DFT results

crystal & space group & system & functional & remark & result \\
\hline
hydrogenation of the surface acac ligand to Hacac* by CH$_{3}$OH*, leaving CH$_{3}$O*, on Mo(110) & - & Hacac: acetylacetone (enol), acac: acetylacetonate & rev-vdW-DF2 & - & O-H distance in the transition state (breaking bond) 1.47 Å; O-H distance in the transition state (forming bond) 1.08 Å; magnitude of the transition state's imaginary frequency (rigid slab) 280 cm-1; net Bader charge on the adsorbate in the transition state -1.91 e; zero-point correction to the forward barrier -0.09 eV \\
Hf(OiPr)4 adsorbed on bare Cu(111) & - & coverage 0.67 per nm², intact & r2SCAN+rVV10 & - & deformation energy of the surface 0.12 eV; deformation energy of the adsorbate 0.36 eV; interaction energy of the deformed adsorbate and surface -2.46 eV; nonlocal dispersion term of the adsorption energy -1.18 eV \\
perovskite BaTiO$_{3}$:Zr (5 Zr_Ti per 8 f.u.) & - & one quasi-random cell, stress-free, space group Amm2, pseudocubic axes a ≤ b ≤ c & PBEsol on r2SCAN+rVV10 geometries & this method missed its lab check; functionals give different space groups & optical permittivity along a 5.32; optical permittivity along b 5.16; optical permittivity along c 5.16 \\
the reaction Ru(EtCp)2* → Ru(cyclo[C(CHCH3)CHCHCHCH])(EtCp)* + H* on Ru(0001) precovered with 5.0 O per nm² & - & 1.59 nm² cell & r2SCAN+rVV10//rev-vdW-DF2 & the same calculation in rev-vdW-DF2 missed its lab check on clean surfaces' barriers; the barrier may be too high, as the path starts above the reactants' lowest state; any barrier to entering the layer is left out & energy of the transition state relative to the gas-phase reactant -1.11 eV \\
the reaction Ni(CO)4* → Ni(CO)3* + CO* on Ni/Si-terminated NiSi(111) precovered with 5.2 Si per nm² & - & 1.16 nm² cell & RPBE//rev-vdW-DF2 & the barrier may be far too high, as the top wasn't joined to the reactant; no saddle, as the path falls straight to the products; the top lies below the separated reactants or products & energy of the proposed path's top above the separately adsorbed products 0.84 eV; energy of the proposed path's top relative to the gas-phase reactant 0.64 eV \\
antipolar Pbca-HfO$_{2}$ with 18.8% of the host cations replaced by iron and 4.69% of the oxygen sites left vacant to compensate & - & stress-free, one quasi-random Hf26Fe6O61 cell & DFT (r2SCAN) & not checked against measurements & energy relative to the polar Pca21 phase -6.9 meV per formula unit \\
In-substituted wurtzite AlN (8.33% cation-site substitution) & - & (0001) film at +3% biaxial strain, one quasi-random Al44In4N48 cell & DFT (r2SCAN) & not checked against measurements & static permittivity perpendicular to c (at fixed strain) 8.74; static permittivity along c (at fixed strain) 10.12 \\
1,3-dimethylimidazol-2-ylidene adsorbed on bare Cu2O(111) & - & coverage 0.81 per nm², reacted: C5H8N2O (with O from the surface, unbound) & RPBE-D3//r2SCAN+rVV10 & other products may be lower & reactive adsorption energy from the gas (negative if exothermic) -3.17 eV \\
Hf in place of one Pt atom 4.6 Å below the Pt(111) surface & - & - & rev-vdW-DF2 & - & height of Hf above the clean surface's top atoms -4.53 Å; displacement of Hf from the lattice site 0.05 Å; distance from Hf to the nearest Pt 2.76 Å; Bader charge of Hf 1.80 e; largest displacement of a host atom 0.07 Å \\
amorphous InGaZnO$_{4}$ quenched at 3 K/ps & - & Zn atom (bonded to 4 O; 2.54 Å from the defect) at interstitial H (charge +1; as a hydroxyl; nearest metals Zn at 2.5 Å, In at 2.6 Å, Ga at 2.9 Å, Zn at 2.9 Å and Zn at 3.1 Å) & LAK on r2SCAN geometries & such values missed their lab check; a learned potential made the glass; includes a lasting rearrangement of the glass & quadrupole coupling C_Q of ⁶⁷Zn 27.3 MHz \\
amorphous In-Zn oxide (In:Zn = 1:2) & - & O atom (bonded to 1 In and 3 Zn; to 2 In and 3 Zn without the defect; 2.69 Å from the defect) at interstitial H (charge -1; as H on metal; nearest metals Zn at 1.5 Å, In at 2.2 Å, Zn at 2.5 Å, In at 2.6 Å and Zn at 2.8 Å) & LAK on r2SCAN geometries & such values missed their lab check; a learned potential made the glass; usually not the lowest form at this charge; includes a lasting rearrangement of the glass & quadrupole coupling C_Q of ¹⁷O 3.55 MHz \\
unsupported 8-cation-layer (011) slab cleaved from ferroelectric o-HfO$_{2}$ (Pca21) & - & polar axis c, in-plane lattice relaxed, with areas as cut, bare, faces named by its polarization as cut & r2SCAN+rVV10 & not checked against measurements; the film left that phase as it relaxed, and what it became depends on the search & effective coordination number in cation layer 7 (counted from the polarization's positive face) 6.7; effective coordination number in cation layer 8 (counted from the polarization's positive face) 5.9 \\
amorphous Al$_{2}$O$_{3}$ with 7.2 OH/nm² & - & reaction CF3COOH → C2O2F3* + H*, 1.11 nm² cell, gas at 10 Pa & transition-state theory on HSE06-D3(BJ)//r2SCAN+rVV10 & r2SCAN+rVV10 missed its lab check on sticking probabilities; no saddle was found; one patch of a glass that a learned potential made; the slab has a lower form & log10 of the forward rate per site in s⁻¹, ignoring the reverse reaction (250 °C) 4.3 \\
the reaction cyclo[CH(SiH3)CHCHCHCH]* → (Cp)* + SiH3* on Si-terminated tetragonal MoSi2(112) & - & - & harmonic transition-state theory on optB88-vdW//rev-vdW-DF2 & the same calculation in rev-vdW-DF2 missed its lab check on barriers; a much lower path may exist & log10 of the forward rate constant in s⁻¹ (200 °C) -2.2; log10 of the forward rate constant in s⁻¹ (300 °C) 0.5; log10 of the forward rate constant in s⁻¹ (400 °C) 2.5; log10 of the reaction probability per collision from the gas (300 °C) -3.1 \\
bond scission in a free AsH(NH$_{2}$) molecule to form AsH and NH$_{2}$ & - & - & ωB97M-V//ωB97X-D3(BJ) & not checked against measurements & bond dissociation energy at 0 K 2.76 eV \\
vacancy-compensated Mg-doped Pca2₁ HfO$_{2}$, Mg on 3.12% of cation sites and vacancies on 1.56% of O sites & - & clamped to the polar phase's (001) plane at -1% biaxial strain, in its own lowest orientation, one quasi-random Hf31MgO63 cell & DFT (LDA) & not checked against measurements & shortest edge of the pseudocubic cell 4.925 Å; middle edge of the pseudocubic cell 5.043 Å; longest edge of the pseudocubic cell 5.122 Å \\
YMgZn & #189 & r2SCAN structure & LAK + Boltzmann transport with a constant relaxation time & the same calculation in r2SCAN missed its lab check on Hall coefficients for a constant mean free path; so anisotropic that a polycrystal's value can lie far from the mean & ordinary weak-field Hall coefficient at 295 K (negative if electron-like) (field along a) 1.60 ×10⁻¹⁰ m³/C; ordinary weak-field Hall coefficient at 295 K (negative if electron-like) (field along c) 13.3 ×10⁻¹⁰ m³/C; ordinary weak-field Hall coefficient at 295 K (negative if electron-like) (averaged over directions) 5.50 ×10⁻¹⁰ m³/C \\
non-crystalline CaMgSi$_{2}$O$_{6}$ & - & reaction Si-O + H2O → Si-OH + H-O of one molecule with one Si-O bond, at one 1.61 Å bond picked for a low transition state, with the attacked Si bonded to 4 O, and the leaving O to 1 Si and 3 Ca at angles of 94°, 105° and 136° to the bond & transition-state theory on r2SCAN+rVV10 & not checked against measurements; a learned potential made the glass; other bonds change too; the search is unsure in glasses with a metal; the highest of 2 saddles; the attacked bond doesn't fully break; no tunnelling or back reaction & log10 of the rate per bond in s⁻¹ (in equilibrium with the gas at 1 bar, 400 °C) 2.5; log10 of the rate per bond in s⁻¹ (in equilibrium with the gas at 1 bar, 900 °C) 3.4 \\
Al dangling bond (backed by three N) near the interface of Si$_{3}$N$_{4}$ on the polar faces of Al$_{0.25}$Ga$_{0.75}$N & - & 0.7 Å into the Al0.25Ga0.75N from interface 1, the metal face, (0001), of Al0.25Ga0.75N against Si3N4, Fermi level at the VBM of Al0.25Ga0.75N, against H2 molecules & DFT (r2SCAN) & one site in one model; not checked against measurements & formation energy from the H-passivated site (charge +1) -1.21 eV; formation energy from the H-passivated site (charge 0) 1.32 eV; formation energy from the H-passivated site (charge -1) 4.73 eV \\
Al & #225 & in shear on (111) along [-1-12], other stresses relaxed & DFT (r2SCAN) & past the first instability in r2SCAN & strain normal to the plane (at 17.5% shear strain) 3.5 %; strain normal to the plane (at 21% shear strain) 5.1 %; strain normal to the plane (at 22.6% shear strain) 5.8 %; strain normal to the plane (at 24.5% shear strain) 6.7 %; strain normal to the plane (at 28% shear strain) 8.4 % \\
SiH3Cl adsorbed on hydroxylated monoclinic ZrO2(-111), with 4.5 bridging OH per nm² & - & coverage 0.75 per nm², intact & ωB97M-V//r2SCAN+rVV10 & not checked against measurements; a bond of the surface opens & adsorption energy (negative if bound) -1.63 eV \\
amorphous SiO$_{2}$ with a surface OH density of 4.1 nm⁻² & - & etch step (*O)2SiF2 + CF2(g) → (*O)SiF2-CF2-*O (CF2 inserting into the Si-O back bond; once the site has reacted with 1 HF), at a site with one Si that starts bonded to F at 1.57, F at 1.58, O at 1.59 and O at 1.61 Å, whose 1.61 Å bond breaks, 1.45 nm² cell & RPBE//r2SCAN+rVV10 & r2SCAN+rVV10 missed its lab check on barriers; one patch of a glass that a learned potential made; one site of one small amorphous model; the surface is metastable, as it has a lower form & activation barrier (from the adsorbed state) 0.79 eV; transition-state energy (relative to the separated reactants) 0.71 eV; reverse barrier 1.24 eV \\
Zr(NEtMe)4 adsorbed on a free sheet of graphene & - & coverage 0.77 per nm², intact & r2SCAN+rVV10 & - & net Bader charge on the adsorbate 0.01 e; work function change on adsorption -0.14 eV \\
polar orthorhombic (Pca21) Hf0.25Zr0.75O2 with Y on 12.5% of the cation sites and compensating vacancies on 3.12% of the O sites & - & stress-free, one quasi-random Zr21Hf7Y4O62 cell & r2SCAN+rVV10 & a more distorted form of the stress-free polar phase is lower & density 6.810 g/cm³; effective polar phonon frequency 285 cm-1 \\